Simulation summary

Te2SeSO8 (space group Cm) by B1WC (remark: doubtful: it includes the strain energy of another functional's geometry) -> mixing enthalpy with respect to Ima2 TeSO4 and Ima2 TeSeO4 -0.681 meV atom⁻¹